Computed values

Sn3SeS5 (R3), -2.25% uniaxial strain along [11-20]
functional: rVV10
V/N: 24 Å^3/atom